Computed values

methylated amorphous SiO2 (a model of SiOCH), with 2.8 Si-CH3 and 1.4 OH per nm², butyltrihydroxysilane adsorbed, 1.45 nm² cell, gas at 10 Pa by transition-state theory on r2SCAN+rVV10 (remark: not checked against measurements; one patch of a glass that a learned potential made; the slab may have a lower form) -> log10 of the equilibrium fractional coverage by the intact molecule at 250 °C, ignoring reactions -5.8
W(110) (clean surface), HfCl4 adsorbed on a full inhibitor layer of tris(dimethylamino)(methyl)silane (bound by SiMe(NMe2)3 → SiC5H15N2* + C2H6N*; 1.3 per nm²), less one molecule per cell,, 1.48 nm² cell, gas at 10 Pa by transition-state theory on r2SCAN+rVV10 (remark: not checked against measurements; with estimated vibrations) -> log10 of the equilibrium fractional coverage by the intact molecule at 250 °C, ignoring reactions 0.0
NH<sub>2</sub>/NH-terminated amorphous Si<sub>3</sub>N<sub>4</sub> (4.3 NH<sub>2</sub>/nm², 4.3 NH/nm²), tetrakis(dimethylamido)hafnium adsorbed on a full inhibitor layer of 2,2,6,6-tetramethyl-3,5-heptanedione (enol) (bound by Hthd + NH2* → C11H19O2* + NH3; 1.7 per nm²), less one molecule per cell,, 1.16 nm² cell, gas at 10 Pa by transition-state theory on HSE06-D3(BJ)//r2SCAN+rVV10 (remark: not checked against measurements; one patch of a glass that a learned potential made; the reference layer relaxed to a lower form; the slab has a lower form; with estimated vibrations) -> log10 of the equilibrium fractional coverage by the intact molecule at 250 °C, ignoring reactions -5.2
Ru(0001) (clean surface), (2,4-dimethylpentadienyl)(ethylcyclopentadienyl)ruthenium adsorbed on a full inhibitor layer of 3-hexyne (bound by hexyne → C6H9* + ½ H2; 3.2 per nm²), less one molecule per cell,, 1.57 nm² cell, gas at 10 Pa by transition-state theory on r2SCAN+rVV10 (remark: not checked against measurements; with estimated vibrations) -> log10 of the equilibrium fractional coverage by the intact molecule at 250 °C, ignoring reactions -9.8